amorphous InGaZnO4, Zn atom (bonded to 4 O; 3.88 Å from the defect) at interstitial H (charge +1; as a hydroxyl; nearest metals Zn at 2.2 Å, Ga at 2.4 Å, In at 2.7 Å, Ga at 2.8 Å and In at 2.9 Å)
functional: HSE06 on r2SCAN geometries
remark: such values missed their lab check; a learned potential made the glass
quadrupole coupling C_Q of ⁶⁷Zn: -19.1 MHz

amorphous Ga-Zn mixed oxide with a molar Ga-to-Zn ratio of 1:2, Zn atom (bonded to 4 O; 3.27 Å from the defect) at an O vacancy holding two H (charge +2; as one H on metal and a hydroxyl; the missing O was bonded to 1 Ga and 3 Zn; nearest metals Ga at 1.9 Å, Zn at 1.9 Å, Zn at 2.1 Å, Zn at 2.8 Å and Zn at 3.3 Å)
functional: LAK on r2SCAN geometries
remark: such values missed their lab check; a learned potential made the glass
quadrupole coupling C_Q of ⁶⁷Zn: -24.2 MHz

amorphous 1:1:4 indium-gallium-zinc oxide, Zn atom (bonded to 5 O; 3.38 Å from the defect) at interstitial H (charge -1; as H on metal; nearest metals Zn at 1.7 Å, In at 1.8 Å, Zn at 2.6 Å, Ga at 3.2 Å and Zn at 3.2 Å)
functional: r²SCAN
remark: such values missed their lab check; a learned potential made the glass; usually not the lowest form at this charge
quadrupole coupling C_Q of ⁶⁷Zn: 16.0 MHz
field-gradient asymmetry η: 0.33

amorphous In-Zn mixed oxide with a molar In-to-Zn ratio of 1:3, Zn atom (bonded to 4 O; 2.36 Å from the defect) at interstitial H (charge +1; as a hydroxyl; nearest metals Zn at 2.3 Å, Zn at 2.4 Å, Zn at 2.4 Å, Zn at 2.6 Å and Zn at 2.6 Å)
functional: HSE06 on r2SCAN geometries
remark: such values missed their lab check; a learned potential made the glass
quadrupole coupling C_Q of ⁶⁷Zn: 12.6 MHz